SnAuPt4 (P21/m) by r²SCAN -> N(E) within ~0.4 eV of EF 0.522 states/eV per atom
InSc6S4 (P21/m) by BEEF-vdW -> N(E) within ~0.4 eV of EF 0.613 states/eV per atom
Ga6ScMg (P4/mmm) by HSE03 -> N(E) within ~0.4 eV of EF 0.358 states/eV per atom
Co2AuCuN (P4/mmm) by PBEsol -> N(E) within ~0.4 eV of EF 0.840 states/eV per atom, spin polarisation near the Fermi level -47.64 %, largest atomic spin magnetic moment 1.058 μ_B
GaAg2Ba4 (R-3m), neutral vacant Ba site (VBa) (5-fold site), 28-atom simulation cell by r²SCAN -> N(E) within ~0.4 eV of EF 0.795 states/eV per atom
Heusler NbCo2Al (Fm-3m), Cd substituting for Nb, 1 in 8 by r²SCAN -> N(E) within ~0.4 eV of EF 0.350 states/eV per atom, spin polarisation near the Fermi level 54.76 %, total spin magnetic moment of the cell 13 μ_B, largest atomic spin magnetic moment 1.115 μ_B
Rh6FeNb (P4/mmm), neutral Fe-on-Nb antisite (FeNb), 32-atom simulation cell by r²SCAN -> N(E) within ~0.4 eV of EF 0.826 states/eV per atom, spin polarisation near the Fermi level 6.83 %, total spin magnetic moment of the cell 20.1 μ_B, largest atomic spin magnetic moment 3.461 μ_B
AsP (P21/m), substitutional Ge impurity at the As site (GeAs), substitution level 1/16 by rVV10 -> N(E) within ~0.4 eV of EF 0.144 states/eV per atom
WTa3 (P4/mmm), neutral vacant Ta site (VTa) (next to 4 Ta and 4 W), 32-atom simulation cell by r²SCAN (remark: doubtful: the average over energy may be far from the value at the Fermi level itself, and can even change the other way) -> N(E) within ~0.4 eV of EF 0.957 states/eV per atom
Rh2PdSb (I4/mmm) by r²SCAN -> N(E) within ~0.4 eV of EF 0.908 states/eV per atom
YNi3Cu2 (P6/mmm), Al substituting for Ni, 1 in 18 by PBEsol -> N(E) within ~0.4 eV of EF 0.726 states/eV per atom
Hf2S (P63/mmc), substitutional B impurity at the S site (BS), substitution level 1/8 by OFR2 -> N(E) within ~0.4 eV of EF 0.417 states/eV per atom
Sc4Sb2AsTe (P2/m), substitutional W impurity at the Sc site (WSc) (next to 2 As, 3 Sb and 1 Te), substitution level 1/16 by HSE06 -> N(E) within ~0.4 eV of EF 0.240 states/eV per atom
AlNi (I41/amd), substitutional Cu impurity at the Ni site (CuNi), substitution level 1/18 by vdW-DF2 -> N(E) within ~0.4 eV of EF 0.257 states/eV per atom
VTi2Si3 (Amm2) by r2SCAN+D3(BJ)-ATM -> N(E) within ~0.4 eV of EF 0.588 states/eV per atom
InTiHf2C (P2/m), substitutional Cd impurity at the In site (CdIn), substitution level 1/6 by HSE06 -> N(E) within ~0.4 eV of EF 0.476 states/eV per atom
MoWTa2Se8 (P1) by r²SCAN -> N(E) within ~0.4 eV of EF 0.455 states/eV per atom
Ni4TiMg (F-43m), neutral Ni-on-Ti antisite (NiTi), 24-atom simulation cell by r²SCAN -> N(E) within ~0.4 eV of EF 0.966 states/eV per atom
Y5Sb3 (P63/mcm), neutral vacant Y site (VY) (8-fold site), 32-atom simulation cell by SOGGA11 -> N(E) within ~0.4 eV of EF 0.765 states/eV per atom
A15 Nb3Ge, substitutional Fe impurity at the Nb site (FeNb), substitution level 1/24 by PBEsol -> N(E) within ~0.4 eV of EF 1.001 states/eV per atom
Au5InSb2 (P21/m), substitutional Pb impurity at the In site (PbIn), substitution level 1/4 by r²SCAN -> N(E) within ~0.4 eV of EF 0.345 states/eV per atom
PdCo (P3m1), substitutional Zn impurity at the Co site (ZnCo) (site 1 of 6), 16.7% Zn-doped by r²SCAN -> N(E) within ~0.4 eV of EF 0.840 states/eV per atom, spin polarisation near the Fermi level -53.83 %, total spin magnetic moment of the cell 11.43 μ_B, largest atomic spin magnetic moment 2.125 μ_B
CoHfSi (Pnma) by TASK -> N(E) within ~0.4 eV of EF 0.614 states/eV per atom
CuPd2V (Cmmm) by r²SCAN -> N(E) within ~0.4 eV of EF 0.824 states/eV per atom